Calculated properties

Crystal  Symmetry  Method  Density of electronic states g(E) within roughly 0.4 eV on either side of the Fermi level [states/eV per atom]
Zr4CoPt  P4/mcc  HSE12+SOC  0.735